r2SCAN+SOC run on In₅GaP₅As in P3m1, (11-20) plane strained biaxially by -1% finished: E(ε) − E(0) = 2.211 meV atom⁻¹, mean in-plane stress (negative in compression) = -1.405 GPa
DFT-r2SCAN run on NaIF₆ in R-3 (remark: without LO-TO splitting) finished: ω_max(Γ) = 570 cm-1
DFT-PBEsol run on Pb2AlTaO6 in P4/mmm finished: calculated smallest valence-to-conduction band gap at the same k-point = 1.415 eV
DFT-PBEsol run on GaAl₂N₃ in P6₃mc, (0001) plane strained biaxially by +0.5% (remark: without LO-TO splitting) finished: ω_max(Γ) = 833 cm-1
DFT-PBEsol run on Al₃BN₃P in P3m1 finished: calculated smallest valence-to-conduction band gap at the same k-point = 1.407 eV
AM05 run on RuZn₆ in Fm-3m finished: average volume per atom = 14.7 Å^3/atom
DFT-HSE06 run on Ti₅Pt in Cmmm finished: formation energy = -0.36 eV per atom
DFT-PBEsol run on Zn₂ScIn₃O₈ in R-3m finished: Debye temperature derived from elastic moduli = 455.8 K
DFT-r2SCAN run on Hf2NbV5S12 in P1, +1.2% biaxial strain in the (001) plane finished: calculated E_gap = 0.75 eV
DFT-PBEsol run on TaRuAs in F-43m (remark: doubtful) finished: total (electronic + ionic) dielectric constant = 31.0
PBEsol+DMFT run on NiPSe₃ in C2/m, (001) plane strained biaxially by +3.6%, remaining dimensions unchanged (remark: not the ground state) finished: largest persistent d-electron local moment in the paramagnet = 1.821 Bohr magnetons, largest instantaneous d-shell magnetic moment = 1.882 Bohr magnetons
DD-PBE0 run on ScAuF4 in P4/mmm finished: calculated smallest valence-to-conduction band gap at the same k-point = 4.175 eV
DFT-HSE06 run on Sc₄AsSe₃ in Cmmm, (001) plane strained biaxially by +3% finished: calculated E_gap = 0.00 eV
PET-MAD-S 1.6 (machine-learned potential) run on M'-YTaO₄, strained +3% in shear between [010] and [100] finished: E(ε) − E(0) = 2.541 meV atom⁻¹, shear stress τ = 2.182 GPa
DFT-r2SCAN run on ordered Sr₂Mg₀.₅Cd₀.₅PAs in Pm finished: electron effective mass m* = 0.30 m₀
DFT-HSE06 run on ordered Cd₀.₆Hg₀.₄S₀.₂Te₀.₈ in Imm2 (remark: doubtful: it includes the strain energy of another functional's geometry) finished: formation energy = -0.49 eV per atom
PET-MAD-S 1.6 (machine-learned potential) run on MgTaPt₂ in P4/mmm finished: G_VRH = 82.97 GPa, isotropic Young's modulus in the Voigt–Reuss–Hill (VRH) scheme = 209.5 GPa, Poisson's ratio ν_H in the Hill approximation = 0.262, polycrystalline longitudinal sound velocity = 4.062 km/s, polycrystalline shear wave velocity = 2.305 km/s, Debye temperature derived from elastic moduli = 303.9 K
DFT-r2SCAN run on Pb5C2Ge3 in R3m, at 4 GPa (remark: without LO-TO splitting) finished: ω_max(Γ) = 491 cm-1
revPBE0 run on Ga₃B₂As₅ in Imm2 finished: calculated E_gap = 1.98 eV
MACE-MPA-0 (machine-learned potential) run on ZrIr₂Ga in I4/mmm finished: G_VRH = 75.78 GPa, isotropic Young's modulus in the Voigt–Reuss–Hill (VRH) scheme = 203.9 GPa, C11 = 283.7 GPa, C12 = 196.7 GPa, C13 = 186.8 GPa, C33 = 275.1 GPa
DFT-HSE06 run on In3GaO6 in R3 finished: calculated smallest valence-to-conduction band gap at the same k-point = 3.103 eV
DFT-r2SCAN run on CuAl2-type FeGe₂, uniaxial strain ∥ [001]: -1.6% finished: average volume per atom = 14.2 Å^3/atom
SevenNet-l3i5 (machine-learned potential) run on AgP₃O₆ in P2/m finished: formation energy = -0.91 eV per atom
DFT-r2SCAN run on ordered Ta₀.₅Nb₀.₅SiC₂ in P3m1, (10-10) plane strained biaxially by -4.5% finished: lowest optical phonon frequency at Γ (imaginary shown as negative) = 60.36 cm-1
DFT-HSE06 run on ScInAlN₃ in P3m1 finished: electron effective mass m* = 0.53 m₀
DFT-PBEsol run on Lu₄N₃ in I4/mmm finished: average volume per atom = 15.0 Å^3/atom
PET-OMat-S (machine-learned potential) run on CaCu₂P₂ in I4/mmm finished: lowest optical phonon frequency at Γ (imaginary shown as negative) = -34.14 cm-1
DFT-r2SCAN run on B11 TiAu in P4/nmm, +2.4% uniaxial strain along [001], other dimensions held finished: lowest optical phonon frequency at Γ (imaginary shown as negative) = 92.85 cm-1
DFT-r2SCAN run on ZrTi₂Ni₃Si₃ in P3m1, (0001) plane strained biaxially by +3% (remark: doubtful) finished: average high-frequency dielectric constant = 19.71, long-wavelength refractive index n_∞ averaged over polarisation directions = 4.440
HISS+SOC run on HgCd₂S₂Se in R3m, constrained to the HgMg₂S₂Se lattice finished: calculated E_gap = 1.38 eV
DFT-r2SCAN run on ordered AlAs₀.₅Sb₀.₅ in R3m, uniaxial strain ∥ [0001]: +3% finished: a = 4.168 Å, c = 21.21 Å, D_calc = 3.912 g/cc, average nearest-neighbor distance = 2.543 Å, shortest Sb–neighbor distance in the first coordination shell = 2.625 Å, distance from Sb to its farthest first-shell neighbor = 2.718 Å
r2SCAN+SOC run on half-Heusler MgPtSn finished: calculated E_gap = 0.00 eV